Calculated properties

HSE run on monoclinic HfO₂, Ba-Ti pair (BaHf–TiHf), charge -3, spin 1/2, about C1 symmetry, nucleus: Hf with 7 O at 2.06 to 2.21 Å, 3.2 Å from the atom with the most spin (remark: hardly checked against measurements for such a metal; the isotropic part lacks core polarization) finished: smallest-magnitude principal value of the ¹⁷⁷Hf hyperfine tensor = 15.8 MHz, ¹⁷⁷Hf A-tensor eigenvalue of intermediate magnitude = 16.3 MHz, largest-magnitude principal value of the ¹⁷⁷Hf hyperfine tensor = 17.0 MHz